First-principles data

tetragonal Sn2Fe3Mn3N2 (space group P-4m2)
functional: TPSS
remark: doubtful
net spin moment: 0.22 μB per atom

trigonal GaBN2 (space group P3m1), under biaxial strain of +1.6% in the (0001) plane
functional: MACE-MPA-0 (machine-learned potential)
strain energy Es: 6.148 meV per atom
average in-plane normal stress (+ tensile, − compressive): 6.913 GPa